Computed values

1. Ga6AlN2P5 (No. 8): HSE computed minimum direct band gap 1.781 eV
2. C8H10N2O6 (No. 1): HSE06+D3(BJ) computed minimum direct band gap 4.525 eV
3. monoclinic InNbO4, ε_[100] = +1.6%, uniaxial: mBJ computed minimum direct band gap 4.330 eV
4. Na2UO4 (No. 65): GGA-PBEsol computed minimum direct band gap 2.042 eV
5. C16H8F6O6S2 (No. 2), under 1 GPa pressure: DD-r2SCANH computed minimum direct band gap 4.011 eV
6. C6H12N3OP (No. 160): HSE06+D3 computed minimum direct band gap 5.628 eV
7. Rb2SnH5F (No. 107), ε_[100] = +0.75%, uniaxial: LDA computed minimum direct band gap 1.770 eV
8. HgTa2O6 (No. 136): r²SCAN computed minimum direct band gap 2.758 eV
9. Zn6SSe2Te3 (Pm), +3% biaxial strain in the (001) plane, other dimensions held: HSE06@PBE computed minimum direct band gap 1.686 eV
10. SiC (P3m1): evGW0@r2SCAN computed minimum direct band gap 4.060 eV; vs measured: SiC (cubic, F-43m): smallest direct gap 6.0 eV (300 K)
11. C5H5NO (P41212): DSH computed minimum direct band gap 6.191 eV
12. ordered Cd0.5Zn0.5Te (No. 160), -2% (0001) biaxial strain: vdW-DF-cx+U computed minimum direct band gap 0.808 eV
13. C6H6N2O2 (No. 33): GLLB-SC computed minimum direct band gap 4.453 eV
14. B2 LiBr: GW (G0W0 from PBE) computed minimum direct band gap 5.517 eV; vs measured: LiBr (NaCl structure, Fm-3m): band gap 7.6 eV
15. LaSn2BiO6 (R-3): PBE0@PBE computed minimum direct band gap 3.071 eV
16. K2Li4LuScSb4 (No. 12): r2SCAN0 computed minimum direct band gap 1.853 eV